DFT results

[DFT (PBE)] GeSi2 (Cm): hole mass (harmonic mean over directions) = 0.249 m_e
[GLLB-SC] TlCl (Pm-3m): theoretical band gap = 3.9 eV; vs expt.: band gap 3.25 eV (CsCl structure, 4.2 K, indirect, X6+ to R6-)